TlPbTeI in Cmc21 | r2SCAN+rVV10 | total (electronic + ionic) dielectric constant: 56.5
BiZn2VO6 in Cmcm, #63 | a learned potential, harmonic, on a structure that the potential relaxed and DFT didn't | MLIP-predicted lowest ω_opt(Γ) (< 0 if imaginary): -38 1/cm | highest zone-centre mode wavenumber from an ML force field neglecting LO/TO splitting: 945 1/cm | MLIP-predicted frequency of the softest cell-doubling mode (negative for an unstable mode): -47 1/cm | most negative phonon frequency (MLIP, 0 if no imaginary modes): -47 1/cm | highest phonon frequency from a machine-learned interatomic potential: 991 1/cm
Pt2Cu2Zn in I4/mmm, #139 | r2SCAN | formation energy per atom: -0.33 eV per atom
AgInTe in Pnma, #62 | r2SCAN | high-frequency dielectric constant ε_∞: 19.59 | frequency of the lowest Γ-point optical mode: -19 1/cm | highest optical phonon frequency for q → 0 including the nonanalytic term: 149 1/cm
NbReO6 in R3, #146 | vdW-DF-cx | volume per atom: 13.3 Å³/atom
Ba3AsI3 perovskite | r2SCAN+rVV10 | formation energy per atom: -1.83 eV per atom
LiPd3H2 in Cmmm, #65 | r2SCAN | D_calc: 8.55 g/cm³ | decomposition energy (negative if stable): -8 meV atom⁻¹ | E_coh per atom: 3.37 eV per atom | N(E_F): 0.24 per eV per atom
Na2Ge2Se5 in Cmcm, #63 | HSE06 | calculated smallest direct gap: 2.66 eV
AgGaGeSe4 in I-4, #82 | r2SCAN+rVV10 | volume per atom: 24.8 Å³/atom
NaCl-type tin antimonide | r2SCAN+rVV10 | transparency bandwidth above the lowest plasmon energy: 0.00 eV | width of the spectral range with hyperbolic behavior: 0.00 eV | C* value in CIELAB colour space: 1 | perceptual lightness L*: 93 | a* value: 0.00 | CIE 1976 colour parameter b*: -1
Li2Ba2MoO6 in C2/m, #12, non-spin-polarized | r2SCAN | formation energy per atom: -2.58 eV per atom
niobium oxydibromide in C2, #5 | an independent-particle absorption spectrum (r2SCAN+D4, shifted to HSE06's gap) (remark: by direct transitions alone, 0.31 eV above the indirect gap) | photon energy at which the absorption coefficient reaches 1 μm⁻¹: 2.12 eV